First-principles data

## (101) surface of α-cristobalite SiO₂ with 4.9 Q³ silanols per nm², reaction O-W(NtBu)2(NMe2)* + N2H4 → O-W(NtBu)2(NHNH2)* + HNMe2 (co-reactant's ligand exchange; following O-H* + W(NtBu)2(NMe2)2 → O-W(NtBu)2(NMe2)* + HNMe2; the grafted W is bonded to one O of the surface), 1.63 nm² surface cell
HSE06-D3(BJ)//r2SCAN+rVV10 results
vacuum-referenced LUMO level of the slab after the step and desorption of any gaseous product: -1.48 eV